The (100) surface of ScCuSSe in C2/m (18.6 Å film) was studied in PBEsol, where its ionisation energy equals 4.72 eV.
Within r²SCAN+D3(BJ)-ATM, the (010) surface of Sc3GaAlN5 in Imm2 (8.8 Å film) is found to have an ionisation energy of 4.12 eV.
Within PBEsol, a nanosheet of Cl2Se2Zr is found to have an ionisation energy of 5.90 eV.
Within r2SCAN, the As2CuLuZn(11-20) surface in P3m1 (film thickness 8.1 Å) is found to have an ionisation energy of 4.22 eV.
Within TM, the (11-20) surface of SnHgS2 in P-3m1 (5.4 Å film) is found to have an ionisation energy of 5.38 eV.
Within HSE06, the CaCuTe3Y(010) surface in P21/m (film thickness 6.3 Å) is found to have an ionisation energy of 4.58 eV.
Within r2SCAN, the BaBiK(11-20) surface in P63/mmc (film thickness 12.1 Å) is found to have an ionisation energy of 2.65 eV.
Within PBEsol, the KNa2Se4V(100) surface in I-42m (film thickness 11.2 Å) is found to have an ionisation energy of 5.56 eV.
The (010) surface of MgPb2SnSe4 in C2/m (4.2 Å film) was studied in r2SCAN, where its ionisation energy equals 5.10 eV.
Within HSE06, a slab cut parallel to the (100) plane of F3KMn (≈9 Å thick, F → Cl substitution at the outermost F sites) is found to have an ionisation energy of 6.99 eV.
A nanosheet of ClHgTe in P-1 (3 layers thick) was studied in HSE06+D3, where its ionisation energy equals 5.79 eV.
Within LDA, the AlAs3In2(10-10) surface in P63mc (film thickness 7.3 Å) is found to have an ionisation energy of 5.12 eV.
The Zr_Ti defect in a sheet of Cl2Ti (1 in every 12 substituted) was studied in PBEsol, where its ionisation energy equals 4.16 eV.
The (001) surface of Sr2VN3 in C2/c (18.3 Å film) was studied in PBEsol, where its ionisation energy equals 3.99 eV.
The (0001) surface of alpha-Ga2O3 in R-3c (6.7 Å film) was studied in LDA, where its ionisation energy equals 7.74 eV.
the LaPPd(11-20) surface in P63/mmc (film thickness 4.2 Å) was studied in HISS, where its ionisation energy equals 3.98 eV.
Within HSE06+D3, a nanosheet of IOSc in C2/m (1 layer thick) is found to have an ionisation energy of 6.36 eV.
The (001) surface of cotunnite-type MnF2 in Pnma (6.9 Å film) was studied in HSEsol (remark: not the ground state), where its ionisation energy equals 7.52 eV.
Within HSE06, the Ga3InPSb3(010) surface in P1 (film thickness 4.3 Å) is found to have an ionisation energy of 5.39 eV.
the Cl3FrTl(110) surface in Fm-3m (film thickness 15.6 Å) was studied in r²SCAN+D4, where its ionisation energy equals 6.21 eV.
The (100) surface of Na2CN2 in C2/m (7.1 Å film) was studied in LDA, where its ionisation energy equals 4.23 eV.
A nanosheet of Ga2Te5 in Cmc21 (1 layer thick) was studied in r²SCAN+D3(BJ), where its ionisation energy equals 5.13 eV.
Within HSE06, the Sc2Se3(010) surface in Fddd (film thickness 8.0 Å) is found to have an ionisation energy of 5.83 eV.
Within PBEsol, the Hg3MgS3Se(11-20) surface in R3m (film thickness 8.3 Å) is found to have an ionisation energy of 5.67 eV.
Within LDA, the (010) surface of Zr2NiS4 in Cm (9.1 Å film) is found to have an ionisation energy of 4.75 eV.
the AlGa4P3Sb2(010) surface in Cm (film thickness 4.0 Å) was studied in HSEsol+SOC, where its ionisation energy equals 5.74 eV.
the BaS3Sn(001) surface in Pnma (film thickness 14.5 Å) was studied in r2SCAN, where its ionisation energy equals 4.95 eV.
Within LDA, the Ge2Si3Sn(010) surface in Cm (8.0 Å thick hydrogen-passivated film) is found to have an ionisation energy of 4.55 eV.
the F5KRb4(100) surface in I4/m (film thickness 8.8 Å) was studied in rev-vdW-DF2, where its ionisation energy equals 5.59 eV.
Within HSE06, the Br5Fr4Rb(100) surface in Immm (film thickness 10.2 Å) is found to have an ionisation energy of 6.05 eV.
Within PBEsol, the CdSTe2Zn2(11-20) surface in P3m1 (film thickness 6.4 Å) is found to have an ionisation energy of 5.42 eV.
The (110) surface of Pb2SeTe in P2/m (7.7 Å film) was studied in HSE06, where its ionisation energy equals 5.21 eV.